| formula | space group | case | theory | remark | result |
|---|---|---|---|---|---|
| a-InGaZnO4 | - | In atom (bonded to 5 O and 1 H; to 6 O without the defect; 2.21 Å from the defect) at an O vacancy holding one H (charge +1; as H on metal; the missing O was bonded to 3 In and 1 Zn; nearest metals In at 2.1 Å, In at 2.3 Å, In at 2.4 Å, Zn at 2.4 Å and Zn at 3.0 Å) | r2SCAN meta-GGA | such values missed their lab check, which had only other elements; a learned potential made the glass | ¹¹⁵In quadrupole coupling C_Q (eQV_zz/h) 211 MHz; EFG tensor asymmetry 0.52 |
| alpha-quartz O2Si | P3221 | Ir on the Si site (Ir_Si), charge 0, spin 3/2, about C1 symmetry, nucleus: O with 1 Si at 1.61 Å and 1 Ir at 1.84 Å, 1.84 Å from the atom with the most spin | HSE06 hybrid DFT | - | principal component of A(¹⁷O) with the smallest absolute value 5.71 MHz; principal component of A(¹⁷O) with the second-largest magnitude -10.2 MHz; ¹⁷O A-tensor eigenvalue of largest magnitude -22.0 MHz; core spin-polarisation contribution to A_iso(¹⁷O) 11.8 MHz |
| gaseous AlBr2(NCMe) | - | name: (acetonitrile)dibromoaluminium | ωB97M-V//ωB97X-D3(BJ) | not checked against measurements | adiabatic ionization energy 5.53 eV |
| AlBaFGe | P4/nmm | crystal structure from r2SCAN | LAK | - | specific Sharvin conductance, (001) plane 0.00360 ×10¹⁵ S/m²; specific Sharvin conductance, (100) plane 0.102 ×10¹⁵ S/m²; specific Sharvin conductance, (110) plane 0.105 ×10¹⁵ S/m²; specific Sharvin conductance, (101) plane 0.0941 ×10¹⁵ S/m²; specific Sharvin conductance, (111) plane 0.100 ×10¹⁵ S/m² |
| N2O* on Ru(0001) | - | - | rev-vdW-DF2 | some starts fell apart, so it may be short-lived | smallest bond length between N of the adsorbate and Ru of the surface 1.99 Å; smallest bond length between O of the adsorbate and Ru of the surface 2.07 Å; length of the N–N bond in the adsorbed state 1.37 Å; intra-adsorbate N–O bond length 1.37 Å |
| free-standing (011) slab of polar orthorhombic (Pca21) ZrO2 with 8 cation layers | - | P ∥ c, 3 HCl(ads) per face, 38 Å² cell | LDA on r2SCAN+rVV10 geometries | not checked against measurements; includes the effect of the field from its faces' net charge; it may have no barrier to the lower form; rough, as the bare film leaves this phase; only metastable | integral adsorption energy per HCl, starting from the uncovered film (negative for exothermic uptake) -1.349 eV |
| Ni(CO)3(PH3)⁺ → PH3⁺ + Ni(CO)3 (gas phase) | - | - | ωB97M-V//ωB97X-D3(BJ) | not checked against measurements; the double hybrid and the other functionals disagree | energy change on dissociation at 0 K 3.48 eV |
| monoclinic (P21/c) ZrO2 with Gd on 6.25% of the cation sites and Ta on 6.25% of the cation sites | - | stress-free, one quasi-random Zr28Gd2Ta2O64 cell | r2SCAN meta-GGA | not checked against measurements | energy relative to the polar orthorhombic Pca2_1 phase -41.5 meV per formula unit |
| α-Al2O3(0001) (hydroxylated, bridging OH: 15.3 nm⁻²) | - | band of the Al-O stretch of OH bonded to two Al (one mode per cell) at the reacting site after the step O-H* + MoF6 → O-MoF5* + HF, computational cell 1.4 nm² in area | rev-vdW-DF2 | not checked against measurements; the product may have lower forms; less sure, as it couples to atoms that were held | I_IR per cell (E ⊥ surface) 1.9 km/mol |
| TiN(111), with a full layer of O in the places of the next N, and H on one O in three | - | F atom (bonded to Mo; F-Mo 1.85 Å; one of 2 alike) of intact adsorbed MoF6, coverage 1.08 per nm² | PBEsol ΔSCF on r2SCAN+rVV10 geometries | not checked against measurements; an idealized termination; may be in another magnetic state; a bond of the surface opens; a charge-transfer final state, so the main line may lie higher | F 1s binding energy plus the adsorbate-free surface's work function minus the 1s binding energy of F bonded to Mo in gaseous MoF6 -5.83 eV |
| P63mc 4H-SiC with 2.78% Ga occupancy of the C sublattice (1.3×10²¹ cm⁻³) | - | charge-neutral periodic doping, hexagonal site bonded to 4 silicon atoms, cell fixed to the undoped r2SCAN lattice, dopant site symmetry 3m, no spin-orbit interaction | r2SCAN meta-GGA | not checked against measurements; another form is close in energy, and other methods may prefer it; the valence band edge is ill-defined | computed mean energy of the second-lowest minority-spin impurity band in the gap (above the valence band edge) 0.93 eV; computed bottom of the second-lowest minority-spin impurity band in the gap (above the valence band edge) 0.68 eV; computed top of the second-lowest minority-spin impurity band in the gap (above the valence band edge) 1.64 eV; filling of the second-lowest minority-spin impurity band in the gap 81 %; share on Ga of the second-lowest minority-spin impurity band in the gap 31 %; neighbor-atom character around Ga of the second-lowest in-gap impurity band in the minority-spin channel 26 % |
| free-standing 2H-WTe2 monolayer with Ta at the W site | - | - | HSE06 hybrid DFT | - | lowest-energy charge state for a mid-gap Fermi level -1 e; maximum stable charge state 0.00 e; minimum stable defect charge q_min -1 e |
| the reaction CH2CF2* → CHCF2* + H* on Ir(111) | - | - | optB88-vdW//rev-vdW-DF2 | the same calculation in rev-vdW-DF2 missed its lab check | E_TS − E_IS, with the adsorbed reactant as initial state 0.46 eV; transition-state energy relative to the gas-phase reactant -0.99 eV |
| the fourth transition state in the aqueous cleavage of the Si-O bond of Si(OH)2F-OSiH3 (a cluster model of SiO2) by NH3 | - | 3 further explicit waters, etchant at 1 mol/L, associative path; at this point: Si-O breaks | B3LYP-D4/C-PCM | - | silicon–oxygen separation along the bond to the leaving group 2.253 Å; modulus of the imaginary frequency ω_i 87 cm^-1 |
| isolated slab of 4 cation layers cleaved from bulk rutile TiO2 (P42/mnm) along the (110) plane | - | (2×1) cell, 2 HCl(ads)/38 Å² on each side | r2SCAN+rVV10 | not checked against measurements | average bond distance in metal layer 1 counting inward from the surface (mean of top and bottom) 1.986 Å; average bond distance in metal layer 2 counting inward from the surface (mean of top and bottom) 1.951 Å |
| reaction Pd(OAc)(g) + e⁻ → Pd⁺(g) + OAc(g) + 2e⁻ | - | - | B2GP-PLYP-D3(BJ)//ωB97X-D3(BJ) | not checked against measurements | thermochemical threshold at 0 K 11.10 eV |
| gaseous CrO3 | - | name: chromium trioxide | CCSD(T)//ωB97X-D3(BJ) | a large triples correction; spin-contaminated | adiabatic ionization energy 11.95 eV |
| gas-phase reaction GeH3(CF3) → GeH2(CF3) + H | - | - | a collision-limit estimate on PBE0-D3(BJ) | not checked against measurements | log10(k∞,max/s⁻¹) at 200 °C -20.7; log10(k∞,max/s⁻¹) at 300 °C -14.1; log10(k∞,max/s⁻¹) at 400 °C -9.4 |
| BN | F-43m | interstitial H at the coherent twin boundary on (111), a rotation twin, charge +1 | HSE06 on r2SCAN geometries | not checked against measurements | minimum segregation energy over sites in the planar fault, for the side of the polar fault on which the defect has the lower energy, negative if bound to the fault -0.053 eV; minimum segregation energy over sites near the planar fault, for the side of the polar fault on which the defect has the lower energy, negative if bound to the fault -0.091 eV |
| a free-standing (111) film of 5 cation layers cut from monoclinic (P21/c) HfO2 | - | with 1 NH3 taken up on each face per 49 Å² cell | r2SCAN+rVV10 | not checked against measurements | average metal–NH3 bond length of surface μ_1-NH3 2.30 Å; avg. NH3 Bader charge (at the surface, bound to 1 cation) 0.08 e; average surface M–O_2c bond length 2.02 Å; average Bader charge on surface O atoms bonded to 2 cations -1.29 e; average surface M–O_3c bond length 2.14 Å; average Bader charge on surface O atoms bonded to 3 cations -1.33 e |
| titanium at the coincidence-lattice interface of rhodium (111) with the nitrogen-terminated (111) face of TiN | - | A = 1.00 nm² per solute, coincidence lattice of 16:13 surface meshes, azimuthal rotation 13.9°, TiN strained by -0.4% and -0.4% | DFT (PBEsol) | not checked against measurements; an idealized interface, with no sites tried inside the TiN | segregation energy at the preferred site with respect to the substitutional position in bulk Rh (negative = exothermic) -1.46 eV |
| HfSi2 | Cmcm | 0.2 atomic percent excess silicon | RPBE + dilute-defect thermodynamics | the same calculation in r2SCAN missed its lab check on diffusion in compounds; a lower path may exist | effective activation energy for diffusion via Hf vacancies along the b axis at 300 °C (formation + migration) 5.88 eV; sum of effective formation and migration energies for Hf interstitial diffusion along b at 300 °C 10.27 eV |
| hydrogenated amorphous silicon-carbon alloy (a-SiC:H) with 42 at.% H (model composition Si40C44H60) | - | reaction Si-H + H2O → Si-OH + H2 of one molecule with one Si-H bond, one 1.48 Å bond sampled as typical, leaving H initially bonded to 1 Si, attacked Si lying 1.48 Å from its H neighbour and 1.92, 1.93 and 2.03 Å from its three C neighbours | PBE0-D3(BJ) on r2SCAN+rVV10 geometries | not checked against measurements; the glass is a bond-switching model | ΔE(free molecule + empty glass → pre-reaction complex) -0.15 eV |
| amorphous In-Zn oxide (In:Zn = 5:1) | - | O atom (bonded to 4 In; 2.27 Å from the defect) at an O vacancy holding two H (charge +2; as one H on metal and a hydroxyl; the missing O was bonded to 4 In and 1 Zn; nearest metals Zn at 2.0 Å, In at 2.3 Å, In at 2.6 Å, In at 2.7 Å and In at 2.8 Å) | LAK on r2SCAN geometries | such values missed their lab check; a learned potential made the glass | ¹⁷O C_Q -1.76 MHz |